First-principles data

silanol-terminated SiO2 (α-cristobalite, (101) face) with 4.9 single ≡Si–OH sites per nm², adsorbed product of the step O-SiMe3* + O3 → O-SiMe2(OOOMe)* (earlier: SiMe3(NMe2) binds at O-H and loses NMe2 as HNMe2), coverage 0.61 per nm² by r2SCAN on r2SCAN+rVV10 geometries (remark: the product may have lower forms) → adsorbate-induced vacuum level shift relative to the adsorbate-free surface -0.43 eV
Mo(110) with one threefold-site O atom per two top-layer Mo atoms (2×1 periodicity), surface Mo atom (bonded to 2 O and 10 Mo, and to O of the adsorbate; 1.1 Å below the adsorbate-free surface's top heavy atom) beside intact adsorbed RuCpEt(CO)2, coverage 0.89 per nm² by r2SCAN ΔSCF on r2SCAN+rVV10 geometries (remark: its lab check passed, but had no case like this) → Fermi-referenced Mo 3d5/2 XPS binding energy calibrated to a single measured peak 228.34 eV, ΔE_B(Mo 3d5/2) relative to the substrate line 0.45 eV, initial-state term of ΔE_B(Mo 3d5/2) relative to the substrate line 0.54 eV, ΔBE_final(Mo 3d5/2) vs. substrate peak -0.09 eV
a-InGaZnO4 (cooling rate 3 K/ps), Ga atom (bonded to 4 O; 3.73 Å from the defect) at interstitial H (charge -1; as a hydroxyl; nearest metals Ga at 2.4 Å, Ga at 2.4 Å, In at 2.6 Å, In at 2.7 Å and In at 2.9 Å) by r2SCAN meta-GGA (remark: not checked against measurements; a learned potential made the glass; metals trap two of the electrons, and in HSE06 such forms are almost never as stable as charge +1; without the cell's charged background, about 0.2 eV higher per unit of positive charge; with the core hole its sign may differ) → ΔE_B(Ga 1s, initial state) with respect to the pristine-film Ga average 0.10 eV, initial-state gallium 1s core-electron binding energy minus that of the same atom without the defect -0.07 eV
a-HfO2 (6.7 OH/nm²), butyltrihydroxysilane adsorbed, 1.19 nm² cell by transition-state theory on HSE06-D3(BJ)//r2SCAN+rVV10 (remark: not checked against measurements; one patch of a glass that a learned potential made) → Arrhenius E_a for molecular desorption at 250 °C 1.93 eV, base-10 logarithm of the rate constant for desorption of the intact molecule in s⁻¹ at 150 °C -2.4, base-10 logarithm of the rate constant for desorption of the intact molecule in s⁻¹ at 250 °C 2.0, base-10 logarithm of the rate constant for desorption of the intact molecule in s⁻¹ at 350 °C 4.9, base-10 logarithm of the rate constant for desorption of the intact molecule in s⁻¹ at 450 °C 7.1
the reaction RuCl2(CO)3* → RuCl2(CO)2* + CO* on Ru(0001) precovered with 9.8 H per nm², 1.02 nm² cell by harmonic transition-state theory on RPBE//rev-vdW-DF2 (remark: may be too fast, as any rise to the separated fragments isn't counted) → base-10 logarithm of the forward reaction rate constant in s⁻¹ at 200 °C 11.2, base-10 logarithm of the forward reaction rate constant in s⁻¹ at 300 °C 11.5, base-10 logarithm of the forward reaction rate constant in s⁻¹ at 400 °C 11.6, log₁₀ of the reaction probability per gas-surface collision at 300 °C, without blocking by the layer 0.0
pristine TiN(100), N atom (in C2H6N; bonded to 2 C, and to Ti of the surface) of the adsorbed product of the step SiMe2(NMe2)2 → SiMe2(NMe2)* + NMe2*, coverage 0.86 per nm² by RPBE ΔSCF on r2SCAN+rVV10 geometries (remark: not checked against measurements; the product may have lower forms) → vacuum-referenced N 1s binding-energy shift (work function of the adsorbate-free surface added) vs. gas-phase SiMe2(NMe2)2 (N bonded to 2 C and Si) -3.16 eV
β-Si3N4(0001) with 6.0 NH2 and 6.0 NH per nm², band of the N-H stretch of weakly hydrogen-bonded NH bonded to two Si (one mode per cell) at the reacting site after the step N-H* + SiH2I2 → N-SiH2I* + HI, 1.5 nm² cell by DFT (PBEsol) (remark: the product may have lower forms) → mean length of the bonds involved in the stretch 1.031 angstrom
B-doped layered hexagonal GaN (20.8% of cation sites, layers held flat), stress-free, one quasi-random Ga38B10N48 cell by HSE06 on r2SCAN+rVV10 geometries (remark: not checked against measurements) → valence band edge relative to the wurtzite VBM, with levels aligned at the anions 0.02 eV, conduction-band offset relative to the wurtzite phase, aligned at the anions -0.53 eV